DFT results

- monoclinic lead sesquioxide in P21/c, +1% uniaxial strain along [100]: DFT (r2SCAN) distance from Pb to its farthest first-shell neighbor 3.073 Å, average transverse strain -0.256 %
- cubic Ru4ZrGe3 in Im-3m: hybrid DFT (HSE06) average DOS within approximately ±0.4 eV of the Fermi level 0.161 states/eV per atom, polycrystalline shear modulus in the Voigt-Reuss-Hill approximation 103.0 GPa, Hill Young's modulus EH 270.7 GPa, highest zone-center phonon frequency of the computed cell 293.6 1/cm, ΔE_mix vs. Pm-3m RuGe and Pm-3m RuZr -58.87 meV/atom, ν_VRH 0.314
- trigonal AcScWO6 in P312: DFT-PBEsol elastic Debye temperature θD 365.9 K
- tetragonal Li2GaAlO4 in I-4: HSE06+BSE refractive index at 589 nm including excitonic effects 1.830
- rhombohedral BaSrLaRuO6 in R3, +3% uniaxial strain along [11-20], other dimensions held: rev-vdW-DF2 (remark: not the ground state) magnetization M 0.3 μB per atom
- MgZn3Se4 in R3m: B1WC calculated smallest direct gap 2.360 eV
- trigonal TiMo2SiC4 in P3m1: BLYP average DOS within approximately ±0.2 eV of the Fermi level 0.385 states/eV per atom
- ramsdellite titania in Pnma, +1.2% biaxial strain in the (100) plane: hybrid DFT (HSE06) calculated Eg 4.1 eV [expt.: TiO2 (TiO2(B)): band gap 3.0 eV (n-type)]
- orthorhombic RuPt3 in Pmmm: DFT-PBEsol volume per atom 15 A^3/atom
- SnPbS2 in Pm: r²SCAN+rVV10 heat of formation -0.7 eV atom⁻¹
- VRuAgAu in Pmmm: DFT-PBEsol heat of formation 0.2 eV atom⁻¹
- Ti2ZnAl in P4/mmm: DFT-PBEsol lowest q = 0 optical phonon frequency ν_opt (minus sign if imaginary) 158.5 1/cm, phonon resistivity ρph perpendicular to c at room temperature 21.02 uOhm cm, c-axis resistivity due to electron-phonon scattering at room temperature 53.82 uOhm cm, total EPC strength λ 0.381, average distance an electron travels between collisions at room temperature 4.535 nm